DFT results

Crystal	Space group	Theory	Result
CaBiSe2F	P4/nmm	r2SCAN+rVV10	electron effective mass for density of states calculations 0.95 mₑ; effective density of states in the conduction band at 300 K 2.3e+19 cm^-3; energy offset of the second conduction band from the first 0.07 eV; hole effective mass m$_{h}$* 0.20 mₑ; hole DOS effective mass 1.3 mₑ; N$_{v}$ at 300 K 3.7e+19 cm^-3
C$_{5}$H$_{10}$N$_{2}$O$_{7}$P$_{2}$	P$\bar{1}$, No. 2	DFT-HSE06	calculated smallest direct band-gap energy E$_{g}$,dir 6.17 eV; calculated band gap including spin-orbit coupling 6.13 eV
Mn2Fe21B6	Fm-3m	r2SCAN+SOC	spin-only magnetisation 1.62 T
HgGaAlS$_{4}$	I$\bar{4}$, No. 82	r2SCAN shifted to the HSE06 gap	absorption threshold for vertical transitions at α = 1 μm⁻¹ 3.06 eV; calculated offset of the absorption onset above the band gap 0.06 eV; absorption threshold for vertical transitions at α = 10 μm⁻¹ 3.80 eV; α$_{dir}$(589 nm) 0.00 per μm; limiting efficiency of a 0.5-micrometre-thick solar cell based on the direct absorption spectrum 3.9 %